Simulation summary

GGA-PBEsol run on SnSSe, neutral Se on the Sn site in a sheet, supercell of 36 atoms at an in-plane biaxial strain of +2.4% (remark: doubtful) finished: electron affinity = 5.14 eV
WC run on GaAl3Sb3As in Pm finished: calculated band gap = 0.46 eV